Ni8Al [I4/mmm] by LDA => net magnetic moment μ 0.2 μB/atom
Ir4Al [I4/m] by optPBE-vdW => DOS within ~0.2 eV of EF 0.788 states/eV per atom, Hill-averaged shear modulus GH 128.2 GPa, polycrystalline Young's modulus (Hill) 333.3 GPa, elastic stiffness coefficient c11 410.3 GPa, elastic stiffness coefficient c12 225.2 GPa, elastic stiffness coefficient c13 211.8 GPa
Pd8InSn2(001) surface [Immm], thickness t = 18.2 Å by HSE06 (remark: doubtful: it includes the strain energy of another functional's geometry) => specific surface energy 1.3 J m-2
Sc2ZnAl3 [Pmm2], neutral V_Zn, relative to the pure elements, supercell of 36 atoms by r2SCAN => formation enthalpy 1.7 eV
SrLa2InN [P2/m], Ge substituting for In, 1 in 6 by r2SCAN => energy of substitution -0.3 eV
HgTl, (110) film, about 11 Å thick by PBEsol+D3(BJ) (remark: doubtful) => DOS within ~0.2 eV of EF 0.469 states/eV per atom
ZrCoPt2, (100) film, about 8 Å thick ({110} on the underlying tetragonal axes), with Ir for the outermost Co by r2SCAN (remark: doubtful) => work function 4.4 eV
Hf2TaS4Se2 [P-1], Sb_Se, 1 in every 8 substituted by rVV10 (remark: doubtful: the cell isn't fully relaxed) => DOS within ~0.4 eV of EF 0.324 states/eV per atom
Ca2AlBiO6(010) surface [P21/c], thickness t = 5.6 Å by HSE06 => theoretical smallest direct gap 2.639 eV
InGa2PSb2 [Cm] by PBEsol => Hill-averaged shear modulus GH 30.38 GPa, polycrystalline Young's modulus (Hill) 77.01 GPa, Poisson's ratio (Hill) 0.267, Vickers hardness (empirical model) 4.588 GPa, polycrystalline P-wave velocity 4.221 km/s, polycrystalline transverse sound velocity 2.378 km/s
L12 FePd3 [Pm-3m], Pb_Fe, 1 in every 8 substituted by HSE06 => DOS within ~0.4 eV of EF 0.400 states/eV per atom, spin polarization P close to the Fermi level -32.49 %, largest on-site spin moment 3.865 μ_B
CaBi2O4(010) surface [Fdd2], thickness t = 8.9 Å by r2SCAN => E_vac − E_VBM 5.1 eV